TlNaCs2F6 (space group #166) / r2SCAN / magnetic moment: 0.00 Bohr magnetons per atom
NaHCl2 (space group C2/m) / r²SCAN+rVV10 / magnetic moment: 0.00 Bohr magnetons per atom
K2CsAs7P4 (space group #1) / r2SCAN / magnetic moment: 0.00 Bohr magnetons per atom
In6HoNa (space group #225) / r2SCAN (remark: 4f moments left out) / magnetic moment: 0.00 Bohr magnetons per atom
InAl3As4 (space group P-43m) / r²SCAN+rVV10 / magnetic moment: 0.00 Bohr magnetons per atom
RhH2 (space group #225) / r2SCAN / magnetic moment: 0.00 Bohr magnetons per atom
Hg2Cs3F7 (space group #139) / r²SCAN+rVV10 / magnetic moment: 0.00 Bohr magnetons per atom
TlNa4Se (space group #63) / PBE / magnetic moment: 0.00 Bohr magnetons per atom
KOH·H2O (space group Cm) / r²SCAN+rVV10 / magnetic moment: 0.00 Bohr magnetons per atom
CaGeI4 (space group #11) / optB88-vdW / magnetic moment: 0.00 Bohr magnetons per atom
BiSbI4Cl2 (space group #8) / r²SCAN+D4 / magnetic moment: 0.00 Bohr magnetons per atom
HfScC2 (space group #166) / r2SCAN / magnetic moment: 0.00 Bohr magnetons per atom
NbLi3O4 (space group #217) / r2SCAN / magnetic moment: 0.00 Bohr magnetons per atom
HfCd2Cl6 (space group #2) / HSE06+D3 / magnetic moment: 0.00 Bohr magnetons per atom
Os2WV2Si (space group #164) / r2SCAN / magnetic moment: 0.00 Bohr magnetons per atom
RbCl5 (space group #194) / r²SCAN+rVV10 / magnetic moment: 0.00 Bohr magnetons per atom
PdCuLiO2 (space group #63) / r2SCAN / magnetic moment: 0.00 Bohr magnetons per atom
Sc2Cr2Se3S3 (space group R3) / r²SCAN+rVV10 / magnetic moment: 0.60 Bohr magnetons per atom
Rh3NdP (space group #99) / r2SCAN (remark: 4f moments left out) / magnetic moment: 0.00 Bohr magnetons per atom
KIr(SO4)2 (space group C2/m) / r2SCAN / magnetic moment: 0.00 Bohr magnetons per atom
BaIrAs (space group P63/mmc) / r²SCAN+rVV10 / magnetic moment: 0.00 Bohr magnetons per atom
TiLuO3I (space group #12) / optB86b-vdW / magnetic moment: 0.00 Bohr magnetons per atom
Zr3Hf2Sb3Se (space group #193) / r2SCAN / magnetic moment: 0.00 Bohr magnetons per atom
NiTi2H2 (space group #139) / r2SCAN / magnetic moment: 0.24 Bohr magnetons per atom
ErVO4 (space group I41/amd) / r2SCAN (remark: 4f moments left out) / magnetic moment: 0.00 Bohr magnetons per atom
ScRu2Al (space group Fm-3m) / r2SCAN / magnetic moment: 0.00 Bohr magnetons per atom
Pb2BaF6 (space group #71) / HSE06 / magnetic moment: 0.00 Bohr magnetons per atom
CaSnF6 (space group Fm-3m) / r²SCAN+rVV10 / magnetic moment: 0.00 Bohr magnetons per atom
TaHg2OF5 (space group #1) / r²SCAN+D4 / magnetic moment: 0.00 Bohr magnetons per atom
Ga2Se5 (space group #2) / r²SCAN+D4 / magnetic moment: 0.00 Bohr magnetons per atom
Mg2HgAl (space group P4/mmm) / r2SCAN / magnetic moment: 0.00 Bohr magnetons per atom
Pb3Zr5Sb (space group #193) / PBEsol / magnetic moment: 0.00 Bohr magnetons per atom